When CdMgSTe(11-20) surface (space group R3m) (thickness t = 6.5 Å) is calculated with HISS+SOC, the computed bandgap energy is 2.83 eV.
When MnNiSn(110) surface (space group F-43m) (thickness t = 4.1 Å) is calculated with GGA-PBEsol, the net magnetic moment μ is 1.32 Bohr magnetons per atom.
When the Se_Mo defect in cubic BaMoO3 (x_Se = 12.5%) is calculated with r²SCAN (remark: doubtful: the cell's symmetry or starting geometry may have kept it from a lower structure), the a-axis lattice constant is 4.047 angstrom, the mean distance between the dopant and its 6 nearest neighbours is 2.023 angstrom and the relative change in volume per atom is 0.610 %.
When CaF6GaLi (space group P312) is calculated with optB88-vdW, the computed direct band gap is 6.403 eV.
We ran r2SCAN+SOC on a neutral Si vacancy (site 5 of 6) in PtPd3Ni4Si8 (space group Pm) (32-atom cell) and found that its density of electronic states g(E) within roughly 0.4 eV on either side of the Fermi level is 0.249 states/eV per atom.
We ran PET-MAD-S 1.6 (machine-learned potential) on AsBa2GaPd6 (space group R-3m) and found that its E_f is -0.71 eV/atom.
We ran HSE on AlBiO3 (space group Pcca) and found that its computed bandgap energy is 3.54 eV.
We ran HSE on Ge2Pd6S(10-10) surface (space group P-62m) (thickness t = 17.9 Å) and found that its vacuum work function is 4.62 eV.
When the (110) surface of Sc2W2C3 (space group C2/m) (9.1 Å film) is calculated with r²SCAN, the vacuum work function is 2.80 eV.
We ran AM05 on Ba2O9PbSc4 (space group R-3m) (remark: doubtful: it includes the strain energy of another functional's geometry) and found that its enthalpy of mixing ΔH_mix from the R-3m end members Ba3Sc4O9 and Pb3Sc4O9 is 27.71 meV per atom.
We ran r²SCAN on the V_Co^{0} defect (site 6 of 7) in Co13Ni3 (space group Amm2) (supercell of 32 atoms) and found that its average outward displacement of the defect's nearest neighbors is -0.035 angstrom and its maximum displacement of a host atom from its unrelaxed position is 0.069 angstrom.
When Fe3GeZr2 (space group P63/mmc) is calculated with DFT-LDA, the density of electronic states g(E) within roughly 0.4 eV on either side of the Fermi level is 0.766 states/eV per atom, the spin polarisation near the Fermi level is -10.75 % and the max. atomic spin moment ms is 1.588 μB.
When GaMnSn(001) surface (space group I4/mmm) (thickness t = 6.1 Å) is calculated with HSE, the computed bandgap energy is 0.00 eV.
We ran GGA-PBEsol on the V_Si^{0} defect in Hf5ScSi4 (space group P4/m) (relative to the pure elements, supercell of 40 atoms) and found that its E_form is 3.53 eV.
We ran PET-OMat-S (machine-learned potential) on a neutral La-on-Co antisite (4-fold site) in La2Co3PtAs4 (space group P-4m2) (30-atom cell, from the pure elements) and found that its E_form is 0.32 eV.
When the V_Al^{0} defect (site 1 of 3) in AlCu2Ti (space group P4mm) (supercell of 48 atoms) is calculated with SOGGA, the density of electronic states g(E) within roughly 0.4 eV on either side of the Fermi level is 0.494 states/eV per atom.
When the Al_Ga defect (next to 1 Ga and 3 Se) in a sheet of Ga3SSeTe (1 out of 18) is calculated with HSE, the computed max. energy gap near EF is 2.343 eV and the computed electronic gap between occupied and empty levels is 2.343 eV.
We ran BLYP on the (110) surface of Nb5Se4 (space group I4/m) (13.9 Å film) (remark: doubtful: it includes the strain energy of another functional's geometry) and found that its surface energy γ is 0.18 J/m².
When NaO2Pr(001) surface (space group I41/amd) (thickness t = 5.4 Å) is calculated with r2SCAN+SOC, the computed bandgap energy is 0.46 eV.
We ran GGA-PBEsol on Pd2Te3(11-20) surface (space group R-3m) (thickness t = 6.0 Å) and found that its density of electronic states g(E) within roughly 0.2 eV on either side of the Fermi level is 0.586 states/eV per atom.
When Ba2PtCuSb2 (space group P-6m2) is calculated with BLYP (remark: doubtful), the density of electronic states g(E) within roughly 0.4 eV on either side of the Fermi level is 0.389 states/eV per atom.
We ran r²SCAN on CoPSe(001) surface (space group Pbca) (thickness t = 5.5 Å) and found that its surface energy γ is 0.64 J/m².
When ScAu3 (space group Pmmn) is calculated with PET-OMat-S (machine-learned potential), the lowest zone-centre optic mode frequency (negative when imaginary) is 51.69 cm-1.
We ran GGA-PBEsol on Ta2PtPd4 (space group C2/m) and found that its E_f is -0.53 eV/atom.